Calculated properties

compound; case; theory; remark; energy to split into adsorbed clusters of 4 and 2 atoms [eV]
Sn_6 supported on Si(100)(2×1)-H, two H per dimer (one on each dimer atom); lowest form found, unreacted with the surface; rev-vdW-DF2; "the same calculation in r2SCAN+rVV10 missed its lab check; includes a change of depth between the clusters; rests on an intact structure that is metastable against reacting with the surface"; 2.83
Ir_6 on the (101) surface of α-cristobalite SiO2 bearing 4.9 Cl atoms per nm²; lowest form found, unreacted with the surface; HSE06+D3(BJ)//r²SCAN+rVV10; "the same calculation in r2SCAN+rVV10 missed its lab check; includes a change of depth between the clusters; rests on an intact structure that is metastable against reacting with the surface; the program warned about an electronic state"; 4.32